Calculated properties

Crystal, Space group, System, Method, Remark, Result
reaction [CH3][N]1[SiH2]2[N]([CH3])[C]12[CH3]* → cyclo[C(CH3)N(CH3)SiH2N(CH3)]* on Ni/Si-terminated NiSi(010) (axes b < a < c), -, -, harmonic transition-state theory on RPBE//rev-vdW-DF2, further bonds break past the saddle, log10(k_rev/s⁻¹) at 300 °C 8.0
interstitial H atom close to the interface between SiO2 and Si(001) (model no. 2), -, "1.2 Å into the Si from interface 1, bonded to 2 Si at charge +1, bonded to 1 O at charge -1", TASK, "one site in one model; the H stays a proton, with its electrons on the stack's own atoms; the same calculation in HSE06 missed its lab check", thermodynamic transition level ε(0/-1) relative to the Si valence band maximum 0.70 eV
hexagonal GaN, -, "Bi_Ga center, in the q = +2 charge state", DFT (PBEsol), "from a small supercell, whose images affect the defect strongly", Bi self-force constant along the softest principal axis 25.0 eV/Å²; on-site force constant of Bi along the intermediate principal axis 27.0 eV/Å²; on-site spring constant k_max of bismuth in the direction of greatest stiffness 27.0 eV/Å²
amorphous In-Ga oxide (In:Ga = 1:2), -, "O atom (bonded to 1 In and 2 Ga; to 2 In and 1 Ga without the defect; 2.49 Å from the defect) at an O vacancy (charge +2; the missing O was bonded to 3 Ga; nearest metals Ga at 2.2 Å, Ga at 2.6 Å, Ga at 2.6 Å, Ga at 3.1 Å and Ga at 3.2 Å)", HSE06 on r2SCAN geometries, such values missed their lab check; a learned potential made the glass; includes a lasting rearrangement of the glass, oxygen-17 quadrupolar coupling C_Q 6.40 MHz
a-InGaZnO4 (6.9 OH/nm²), -, "band of the bend of OH bonded to Ga and In (the highest in wavenumber of 3 such; one mode per cell) at the reacting site after the step O-H* + O-SiH2(NEt2)* → (O)2SiH2* + HNEt2 (earlier: SiH2(NEt2)2 binds at O-H and loses NEt2 as HNEt2), lateral cell size 1.2 nm²", r2SCAN+rVV10, "such values missed their lab check in r2SCAN+rVV10; one small patch, and a learned potential made the glass; the product may have lower forms", harmonic vibrational frequency 1074 cm⁻¹; harmonic wavenumber ν̃ of the deuterated analogue (D instead of H) 791 cm⁻¹
reaction Ir(MeCp)(chd)* → Ir(cyclo[CH2CHCHCHCHCH])(MeCp)* + H* on Ir(211) precovered with 7.7 CO per nm², -, "1.82 nm² cell, chd: 1,3-cyclohexadiene", RPBE//rev-vdW-DF2, "an adsorbate's ring lies on the surface, and has nearly left its metal; the reactant is unbound in this method, so this means little", activation barrier relative to the adsorbed reactant 0.09 eV
O vacancy with added N near the amorphous La2O3/amorphous SiO2 interface, -, 1.8 Å from interface 1 on the amorphous La2O3 side, HISS, one site in one model; a metastable level in HSE06; the passivant doesn't stay bonded at the defect; includes a wider rearrangement of the stack; an unsure charge correction; its depth differs with its charge; the same calculation in HSE06 missed its lab check, Fermi level above the amorphous La2O3 VBM at which charge states +4 and +3 have equal formation energy 2.94 eV
reaction AlH2(EtCp)* → AlH(EtCp)* + H* on Al/Co-terminated CoAl(110), -, -, r2SCAN+rVV10//rev-vdW-DF2, "the same calculation in rev-vdW-DF2 missed its lab check; an adsorbate's ring lies on the surface, and has nearly left its metal; the slab's lower magnetic state isn't used", activation barrier relative to the adsorbed reactant 0.06 eV
RuAl(110) with 1.0 Br per square nanometre adsorbed on its terrace, -, "etch step *Ru + *Br → RuBr(g) (the Ru is an adatom, and takes Br from the terrace), lateral cell area of 1.00 nm²", transition-state theory on rev-vdW-DF2//r2SCAN+rVV10, not checked against measurements; its electronic state is in doubt; r2SCAN+rVV10's magnetism here may be an artefact; the products lie above the transition state, log10 of the barrier-crossing rate constant in s⁻¹ at 25 °C 9.6; log10 of the barrier-crossing rate constant in s⁻¹ at 250 °C 10.8; log10 of the barrier-crossing rate constant in s⁻¹ at 600 °C 11.5
surface decomposition of CNH2* to CNH* + H* on the Al termination of NiAl(100), -, -, optB88-vdW//rev-vdW-DF2, the same calculation in rev-vdW-DF2 missed its lab check, activation barrier relative to the adsorbed reactant 0.89 eV
"thermal ALD Rh on Rh(111), pulse sequence [RhCl(PF3)2]2 → O3", -, "doses: 10 Pa for 2 s then 100 Pa for 10 s, with 5 s purges", a mean-field microkinetic model on RPBE//rev-vdW-DF2 (worse than guessing on published processes), "this model missed its lab check; no growth of Rh; that may be false, as this functional puts deposition too far uphill", net growth per cycle (GPC) of Rh at 400 °C -0.082 atoms/nm²
wurtzite AlN, P63mc, "C on N's site next to Ti on Al's site, charge -1, spin 1/2, about Cs symmetry, nucleus: Al with 4 N at 1.85 to 1.90 Å, 3.14 Å from the atom with the most spin, mean of 2 alike", HSE06 hybrid DFT, the isotropic part lacks core polarization, a_iso(²⁷Al) 8.77 MHz; axial part b of the aluminum-27 hyperfine interaction (A∥ = A_iso + 2b) 0.75 MHz
clean (0001) surface of β-Si3N4, -, "C atom (bonded to H, 2 C and Pt; one of 2 alike) of intact adsorbed Pt(MeCp)Me3, 0.67 nm⁻² coverage", HSE06 ΔSCF on r2SCAN+rVV10 geometries, "its lab check passed, but had no case like this; the surface is metastable, as it has a lower form; partly dissociated, with a bond stretched by over 18%; at best metastable, as a reacted form is lower", BE(C 1s) relative to E_vac of the surface prior to adsorption (single-line experimental calibration) 290.29 eV
aqueous cleavage of the Si-O bond of Si(OH)3-OAl(OH)3⁻ (a cluster model of a silicate of Al) by water (helped by H3PO4), -, "associative attack at 1 molar etchant, with 3 more water molecules included explicitly", ωB97M-V/C-PCM//B3LYP-D4, "this method missed its lab check; the metal has fewer neighbors than in many solids, so may react far more easily than its film; the metal may hold too few waters; forms with a further bridge, which can be much lower, were left out", log10 of the pseudo-first-order Eyring rate constant per bond in s⁻¹ at 25 °C and 1 mol/L etchant 1.1
hydroxylated beta-Ga2O3 (010) surface with 5.8 terminal and 5.8 bridging OH groups per square nanometre, -, "reaction O-SnMe3* + H2O → O-SnMe2(OH)* + CH4 (co-reactant's ligand exchange; following O-H* + SnMe4 → O-SnMe3* + CH4; the grafted Sn is bonded to one O of the surface), 1.37 nm² slab cell", transition-state theory on rev-vdW-DF2//r2SCAN+rVV10, r2SCAN+rVV10 missed its lab check on barriers, log10 of the rate constant in s⁻¹ from the adsorbed state at 300 °C 1.4; log10 of the rate constant in s⁻¹ from the adsorbed state at 400 °C 3.0
Ge vacancy near the SiO2/Si0.75Ge0.25(110) interface (Si0.75Ge0.25 strained to Si), -, "distance into Si0.75Ge0.25 from interface 1: 8.7 Å, first coordination shell of 2 Ge and 2 Si", HISS, one site in one model; one charge is only metastable; the same calculation in HSE06 missed its lab check, (+2/+1) charge transition level above the VBM of Si0.75Ge0.25 -0.17 eV; (-1/-2) charge transition level above the VBM of Si0.75Ge0.25 1.19 eV; (-2/-3) charge transition level above the VBM of Si0.75Ge0.25 1.46 eV